- low-density amorphous InGaZnO4 (5.24 g/cm³), O atom (bonded to 2 In and 2 Zn; to 1 In and 2 Zn without the defect; 3.17 Å from the defect) at an O vacancy (charge +2; the missing O was bonded to 3 In and 1 Zn; nearest metals In at 2.4 Å, In at 2.6 Å, Zn at 2.8 Å, In at 3.2 Å and Zn at 3.3 Å): HSE06 on r2SCAN geometries (remark: such values missed their lab check; a learned potential made the glass; includes a lasting rearrangement of the glass) quadrupole coupling C_Q of ¹⁷O 1.97 MHz